Simulation summary

We ran PBEsol, with faces that a learned potential relaxed and DFT didn't on B-Nb2O5 (C2/c) and found that its formation energy of a 5 nm nanoparticle from MLIP-relaxed slabs (no DFT relaxation) is -2.595 eV per atom.
When the (101̄0) face of CuIr₂O₆ (No. 150) is calculated with r²SCAN, the work function φ is 6.18 eV.
We ran r²SCAN+rVV10 on HgMoTe₂ (No. 194) and found that its formation enthalpy is -0.20 eV per atom.
When Ba₂H₄Pt (No. 139) is calculated with r²SCAN+rVV10, the magnetization M is 0.00 Bohr magnetons per atom.
When K₂ScSe₄Y (No. 10) is calculated with HSE, the formation enthalpy is -1.89 eV per atom.
When the (001) face of Ag₂In₂S₃Se (No. 5) is calculated with r²SCAN+rVV10, the surface formation energy is 0.52 J/m².
We ran r²SCAN on the (112) face of Co₄Fe₂Pt₉Sc (No. 123) and found that its work function φ is 4.66 eV.
When CoH₂Hf (No. 62) is calculated with r²SCAN, the mass density is 10.80 g/cm3, the cohesive energy (E_coh) is 4.31 eV per atom and the total density of states (TDOS) at EF is 0.128 per eV per atom.
When Al₁₀Hf₂NaSiTa (No. 129) is calculated with r²SCAN, the bulk modulus K is 92 GPa.
When LuN₂Ti₂ (No. 71) is calculated with GGA-PBEsol, the shear modulus is 127 GPa and the Young's modulus is 306 GPa.
We ran DD-r²SCANH with spin-orbit coupling on NbRbSe₂ (No. 160) and found that its calculated band gap Eg is 1.12 eV.
When Se₄Te (No. 9) is calculated with r²SCAN+D4, the atomic volume is 32.9 A^3/atom.
We ran HSE on Hf₂₃O₆₄PaSi₇Tl (No. 1) and found that its calculated band gap Eg is 4.85 eV.
When orthorhombic Bi₄CaO₁₅Ti₄ is calculated with r²SCAN, the magnetization M is 0.00 Bohr magnetons per atom.
When Ca33Mn4GeO38 (R3) is calculated with r²SCANh, the atomic volume is 13.4 A^3/atom.
When AlGa₂Zr (No. 164) is calculated with r²SCAN, the formation enthalpy is -0.48 eV per atom.
When Nb₄O₉ (No. 83) is calculated with r²SCAN, the atomic volume is 16.0 A^3/atom.
When Hf₄N₈RbTiZr₂ (No. 166) is calculated with r²SCAN, the shear modulus is 120 GPa and the Young's modulus is 301 GPa.
We ran HSE on Ga4SeS3 (P63/mmc) and found that its calculated band gap Eg is 2.77 eV.
We ran r²SCAN on Sr12Al14O33 (P1) and found that its formation enthalpy is -3.27 eV per atom.
We ran r²SCAN on BiCrO₄Pb (No. 84) and found that its magnetization M is 0.00 Bohr magnetons per atom.
We ran GGA-PBEsol on In₃Ni₆RbSb₂ (No. 164) and found that its calculated band gap Eg is 0.00 eV.
We ran r²SCAN+rVV10 on alpha-Na₂S₂ and found that its mass density is 2.10 g/cm3, its formation energy with respect to competing phases is -12 meV per atom and its cohesive energy (E_coh) is 3.12 eV per atom. As measured, Na2S2 (P-62m) has a density of 2.01 g/cm³ (α, Na2O2 type).
We ran r²SCAN on garnet-type Ga₃Na₃O₁₂Te₂ and found that its bulk modulus K is 115 GPa.